Calculated properties

TlPaO₃ [Pm3̄m, No. 221] by r2SCAN => calculated band-gap energy 3.00 eV
CdIr₂Se₄ [Fd3̄m, No. 227] by r2SCAN => calculated band-gap energy 0.92 eV
Cs₃MgCl₅ [I4/mcm, No. 140] by DD-RSH-CAM with spin-orbit coupling => calculated band-gap energy 8.23 eV
Lu₃SbS₆ [R3, No. 146] by r²SCAN+rVV10 => calculated band-gap energy 2.04 eV
CsCuSc2O4 [P-6m2] by r²SCAN+rVV10 => calculated band-gap energy 1.76 eV
Rh₂Sb [Pnma, No. 62] by r2SCAN => calculated band-gap energy 0.00 eV
Li₃AlSe₃ [P222₁, No. 17] by HSE06 => calculated band-gap energy 3.79 eV
clinopyroxene CaZnGe₂O₆ by DD-RSH-CAM with spin-orbit coupling => calculated band-gap energy 6.34 eV
Cd(NH₃)₂Br₂ [Cmcm, No. 63] by r²SCAN+rVV10 => calculated band-gap energy 3.80 eV
Cu₇Hg₂Ga₇Cl₃₂ [P1, No. 1] by HSE06 => calculated band-gap energy 1.37 eV
Tl2SnF6 [P-3m1] by HSE06 => calculated band-gap energy 5.35 eV
RbGe₂F₅ [Ima2, No. 46] by HSE06 => calculated band-gap energy 4.95 eV
Ca3AsO [Pm-3m] by r2SCAN => calculated band-gap energy 0.00 eV
Co₅Ir₃P₄ [P4̄m2, No. 115] by r2SCAN => calculated band-gap energy 0.00 eV
CsTcO₄ [Pnma, No. 62] by r2SCAN => calculated band-gap energy 4.03 eV
α-KHF₂ by r²SCAN+rVV10 => calculated band-gap energy 8.01 eV